DFT results

formula, case, method, remark, stable dopant charge state q (the only one) [e]
romarchite (tin monoxide), lead on the tin site, DD-RSH-CAM, this method missed its lab check, 0.00